Calculated properties

PBEsol gives LaTi14Se12 [Cm, monoclinic] a density of states within about 0.4 eV of the Fermi energy of 0.800 states/eV per atom. BEEF-vdW gives the (010) face of NbPtSi [Pnma, orthorhombic] (thickness t = 5.7 Å) a density of states within about 0.2 eV of the Fermi energy of 0.837 states/eV per atom. vdW-DF3-opt1 gives the (101) face of VWSn [I4/mmm, tetragonal] (thickness t = 12.5 Å) a density of states within about 0.2 eV of the Fermi energy of 0.987 states/eV per atom. PBEsol predicts that Sr3Sn4Sb [I4/mcm] has a density of states within about 0.4 eV of the Fermi energy of 0.490 states/eV per atom.